Computed values

- C13H10N4Se5 [No. 5]: r2SCAN+D3(BJ)-ATM (remark: doubtful) electron effective mass 2.79 m_0
- BN [No. 187], +2% strain applied along the [1-100] axis: r2SCAN+rVV10 (remark: doubtful) electron effective mass 0.73 m_0
- C12O12Ru4S4 [No. 217], external pressure of 1.5 GPa: rVV10 electron effective mass 3.00 m_0
- YI3, two-dimensional crystal: r2SCAN meta-GGA electron effective mass 0.63 m_0
- Rb6GaBAs4 [No. 5]: vdW-DF-C09 electron effective mass 0.31 m_0
- Sr2TeSe2 [No. 139]: vdW-DF-cx electron effective mass 0.28 m_0
- GaScN2 [No. 164]: r2SCAN+rVV10 electron effective mass 0.24 m_0
- MgAs4O8 [No. 2]: r2SCAN meta-GGA electron effective mass 0.96 m_0